crystal & case & functional & remark & result \\
\hline
a-Si3N4 surface bearing 4.3 NH2 groups and 4.3 NH groups per nm² & reaction Mo(cht)(CO)3 → Mo(cht)(CO)2* + CO (Mo(cht)(CO)3 = tricarbonyl(cycloheptatriene)molybdenum), surface cell area 1.16 nm², p = 10 Pa & transition-state theory on rev-vdW-DF2//r²SCAN+rVV10 & not checked against measurements; its edge-sharing tetrahedra may be unusually reactive; one patch of a glass that a learned potential made; the slab has a lower form & activation energy from the local Arrhenius slope for gaseous product desorption at 250 °C 0.07 eV; log10(k_des/s⁻¹) of the gaseous product at 250 °C 13.0 \\
gaseous CoI(CO)2 & name: dicarbonyliodocobalt & ωB97X-D3(BJ) & - & q_Hirshfeld(Co) 0.14 e; q_Hirshfeld(I) -0.29 e; sum of the C and O Hirshfeld charges in each carbonyl ligand 0.08 e; spin population (Hirshfeld) of the cobalt atom 1.94; spin population (Hirshfeld) of the iodine atom 0.09; Hirshfeld spin population ρs of each carbonyl -0.01 \\
bare (0001) face of ruthenium & reaction Ru(chd)(CO)3 → C9H7O3Ru* + H* (by C-H scission; Ru(chd)(CO)3 = tricarbonyl(1,3-cyclohexadiene)ruthenium) at a full inhibitor layer of pyridine (bound by pyridine → pyridine*; 2.5 per nm²), surface cell area 1.57 nm², p = 10 Pa & transition-state theory on rev-vdW-DF2//r²SCAN+rVV10 & not checked against measurements; the inhibitors move aside, over an unknown barrier; with estimated vibrations & log10 of the surface reaction rate constant relative to the adsorbed state, k in s⁻¹, T = 250 °C -4.2 \\
interstitial H near the SiO2/Si(111) interface & on the a-SiO2 side, 1.2 Å from interface 2, bonds: 1 O at charge +1, 1 Si at charge -1 & HISS & one site in one model; shallow levels aren't counted; a stable charge may be missing & most stable defect charge state with the Fermi energy at the top of the silicon valence band 1 e; stable charge state with the Fermi level at the conduction band minimum of Si -1 e \\